| Compound | Case | Method | Remark | Result |
|---|---|---|---|---|
| Si(111) capped by a monolayer of H, one on each topmost Si | etch step H2O2(g) → H2O (near the surface, with no covalent bond to it) + O (on its neighbour Si and the site's own Si), with the surface's Si-Si (the named bond) parted (the first reaction of H2O2 near the Si-Si back bond of (*Si)2SiF2; once the site has reacted with 1 HF), cell area 1.15 nm² | rev-vdW-DF2//r2SCAN+rVV10 | not checked against measurements | adsorption energy of the reactant in the initial state, negative when bound -0.27 eV; reaction energy ΔEr from the isolated reactants to the product -4.96 eV |
| α-cristobalite SiO2(101) with 4.9 single silanols per nm² | reaction O-H* + Hf(MeCp)2Me(OMe) → O-Hf(MeCp)Me(OMe)* + MeCpH (first ligand exchange), 1.63 nm² cell | rev-vdW-DF2//r2SCAN+rVV10 | not checked against measurements | ΔE_ads before reaction (negative if bound) -1.04 eV; net reaction energy including product desorption, from separated reactants to separated products -0.57 eV; reaction energy from separated reactants to separated products, best site found -0.91 eV; E_rxn with the gaseous product still adsorbed, relative to the separated reactants -0.63 eV; desorption energy of the gas-phase product 0.06 eV |
| clean tungsten (110) surface | reaction H2O → OH* + H* (dissociative adsorption), surface supercell of 1.13 nm² | r2SCAN+rVV10 | not checked against measurements | ΔE_ads before reaction (negative if bound) -0.86 eV; overall reaction energy, from the separated reactants to the product -2.16 eV; energy of the product at the best site found, relative to the separated reactants -2.35 eV |
| amorphous Si3N4 surface terminated with 4.3 NH2 and 4.3 NH per nm² | etch step (*N)3Si(NH2) + HF(g) → (*N)2SiF(NH2) + *NH (HF breaking the Si-N back bond, with a neighbouring group of the surface as the proton's relay), reaction site: Si, initial bonds to N: 1.73, 1.73, 1.79 and 1.79 Å, bond broken: 1.79 Å, cell area: 1.16 nm² | HSE06-D3(BJ)//r2SCAN+rVV10 | not checked against measurements; one patch of a glass that a learned potential made; one site of one small amorphous model; the surface is metastable, as it has a lower form | energy of adsorption before reaction (negative = favourable) -0.94 eV; product energy relative to the separated reactants at the best site found -2.07 eV |
| Ru(0001), with a quarter layer of O in hcp hollows (2×2) | etch step HCl(g) → Cl (on 1 Ru) + H (on 1 O) (HCl splitting its H-Cl bond, starting over Ru and O), cell area 1.01 nm² | r2SCAN+rVV10 | not checked against measurements | adsorption energy of the reactant in the initial state, negative when bound -0.74 eV; reaction energy ΔEr from the isolated reactants to the product -1.25 eV |
| Ge(110) surface covered with adsorbed hydrogen | reaction SiCl2(g) + H* → SiHCl2* (insertion in a surface bond) at a surface Ge atom, surface supercell of 1.36 nm² | HSE06-D3(BJ)//r2SCAN+rVV10 | not checked against measurements | ΔE_ads before reaction (negative if bound) -0.76 eV; overall reaction energy, from the separated reactants to the product -2.21 eV |
| otherwise H-covered GaN(0001) | reaction GaCH3(g) + NH2* → NH(GaH(CH3))* (insertion in a surface bond) at a surface Ga atom, H on three top atoms in four, a neighbouring Ga bears H, 1.05 nm² cell | RPBE//r2SCAN+rVV10 | not checked against measurements; the surface rearranged as it relaxed | ΔE_ads before reaction (negative if bound) -2.09 eV; overall reaction energy, from the separated reactants to the product -1.21 eV |
| otherwise H-terminated 4H-SiC(0001) with bilayer steps | reaction H(g) + Cl* → HCl(g) (abstraction by a radical) at a surface C atom at a step's edge, C-H at a neighbouring site, 2.62 nm² periodic surface cell | HSE06-D3(BJ)//r2SCAN+rVV10 | not checked against measurements | ΔE_ads before reaction (negative if bound) -0.02 eV; net reaction energy including product desorption, from separated reactants to separated products -1.24 eV; E_rxn with the gaseous product still adsorbed, relative to the separated reactants -1.44 eV; desorption energy of the gas-phase product 0.20 eV |
| H/Si0.5Ge0.5(100)-(2×1) with 1 H on every dimer atom | reaction Si-H* + SiMe3(NMe2) → Si-SiMe3* + HNMe2 (ligand exchange on a hydrogen-ended surface), surface supercell of 1.22 nm² | ωB97M-V//r2SCAN+rVV10 with a CCSD(T) cluster correction | not checked against measurements; one random arrangement of the alloy | ΔE_ads before reaction (negative if bound) -0.52 eV; net reaction energy including product desorption, from separated reactants to separated products 0.05 eV; E_rxn with the gaseous product still adsorbed, relative to the separated reactants -0.31 eV; desorption energy of the gas-phase product 0.36 eV |
| Mo(110), with half a layer of O in threefold hollows (2×1) | etch step HBr(g) → Br (on 3 Mo) + H (on 1 O) (HBr splitting its H-Br bond, starting over Mo and O), cell area 1.12 nm² | r2SCAN+rVV10 | not checked against measurements | adsorption energy of the reactant in the initial state, negative when bound -0.48 eV; reaction energy ΔEr from the isolated reactants to the product -1.68 eV |